* rhombohedral ordered Cd0.5Zn0.5Te [R3m], -2% (0001) biaxial strain: DFT (PBEsol) lowest q = 0 optical phonon frequency ν_opt (minus sign if imaginary) 32.65 cm⁻¹
* orthorhombic FeCo2B [Pnma], +1.2% (010) biaxial strain: PBEsol+DMFT largest long-lived d-shell local moment in the paramagnetic state 1.981 μ_B, highest instantaneous on-site magnetic moment of the d electrons 2.441 μ_B
* monoclinic CaCd2S3 [C2/m], in the unit cell of CaMg2S3: DFT (LDA) hole eff. mass (directional harmonic avg.) 0.424 m₀
* tetragonal CdIr2Ga2 [P4/mbm], in the unit cell of MgIr2Ga2: DFT (PBEsol) density of states N(E) averaged over approximately E_F ± 0.2 eV 0.255 states/eV per atom